Computed values

Task: estimate the DFT (r2SCAN) result for an In atom (bonded to 5 O at 2.02 to 2.32 Å) in In2O3 with an amorphous structure (quenched structure 5, no defects) (remark: such values missed their lab check, which had only other elements; a learned potential made the glass).
Answer: indium-115 quadrupolar coupling C_Q -316 MHz and electric field gradient asymmetry parameter 0.53

Task: estimate the HSE06 on r2SCAN geometries result for an In atom (bonded to 5 O; to 6 O without the defect; 2.32 Å from the defect) at an O vacancy (charge +2; the missing O was bonded to 2 In and 2 Zn; nearest metals Zn at 2.1 Å, In at 2.3 Å, In at 2.3 Å, Zn at 2.4 Å and Zn at 3.5 Å) in amorphous InGaZnO_x (In/Ga/Zn molar ratio 2/1/3) (remark: such values missed their lab check, which had only other elements; a learned potential made the glass).
Answer: indium-115 quadrupolar coupling C_Q 293 MHz

Q: What does DFT (r2SCAN) give for an In atom (bonded to 5 O; 3.11 Å from the defect) at an O vacancy holding one H (charge +1; as H on metal; the missing O was bonded to 3 In and 1 Ga; nearest metals In at 2.5 Å, In at 2.5 Å, In at 2.7 Å, Ga at 2.7 Å and In at 3.0 Å) in a-InGaO (In:Ga = 1:1) (remark: such values missed their lab check, which had only other elements; a learned potential made the glass; includes a lasting rearrangement of the glass; the sign means little, as η is near 1)?
A: The indium-115 quadrupolar coupling C_Q is 159 MHz and the electric field gradient asymmetry parameter is 0.90.

Q: What does DFT (r2SCAN) give for an In atom (bonded to 6 O; 3.67 Å from the defect) at interstitial H (charge +1; as a hydroxyl; nearest metals Zn at 2.2 Å, Zn at 2.6 Å, Ga at 2.7 Å, Ga at 2.8 Å and In at 2.9 Å) in amorphous InGaZnO_x (In/Ga/Zn molar ratio 1/2/1) (remark: such values missed their lab check, which had only other elements; a learned potential made the glass)?
A: The indium-115 quadrupolar coupling C_Q is 180 MHz and the electric field gradient asymmetry parameter is 0.37.

Q: What does DFT (r2SCAN) give for an In atom (bonded to 5 O at 2.08 to 2.28 Å) in amorphous InGaZnO_x (In/Ga/Zn molar ratio 1/3/6) (quenched structure 8, no defects) (remark: such values missed their lab check, which had only other elements; a learned potential made the glass)?
A: The indium-115 quadrupolar coupling C_Q is 100 MHz and the electric field gradient asymmetry parameter is 0.71.

Task: estimate the DFT (r2SCAN) result for an In atom (bonded to 5 O; 2.68 Å from the defect) at an O vacancy (charge 0; the missing O was bonded to 4 In; nearest metals In at 1.8 Å, In at 2.0 Å, In at 2.4 Å, In at 2.7 Å and In at 3.6 Å) in amorphous InGaZnO_x (In/Ga/Zn molar ratio 4/1/1) (remark: such values missed their lab check, which had only other elements; a learned potential made the glass; it may ionize in a larger cell).
Answer: indium-115 quadrupolar coupling C_Q 318 MHz and electric field gradient asymmetry parameter 0.64

Task: estimate the LAK on r2SCAN geometries result for an In atom (bonded to 5 O; 2.97 Å from the defect) at interstitial H (charge +1; as a hydroxyl; nearest metals Ga at 2.3 Å, Zn at 2.3 Å, Zn at 2.7 Å, Ga at 2.8 Å and In at 3.0 Å) in amorphous InGaZnO4 with a low mass density of 5.53 g cm⁻³ (remark: such values missed their lab check, which had only other elements; a learned potential made the glass).
Answer: indium-115 quadrupolar coupling C_Q -49 MHz

Task: estimate the HSE06 on r2SCAN geometries result for an In atom (with a share of the trapped electrons; neighbours O at 2.15, 2.25, 2.27, 2.42 and 2.46 Å; nearest metal Ga at 2.98 Å; 1.86 Å from the defect) at an O vacancy (charge 0; the missing O was bonded to 2 In and 1 Ga; nearest metals In at 1.7 Å, In at 1.9 Å, Ga at 2.6 Å, Ga at 3.1 Å and Ga at 3.4 Å) in amorphous InGaZnO_x (In/Ga/Zn molar ratio 3/2/1) (remark: such values missed their lab check, which had only other elements; a learned potential made the glass).
Answer: indium-115 quadrupolar coupling C_Q 136 MHz and electric field gradient asymmetry parameter 0.82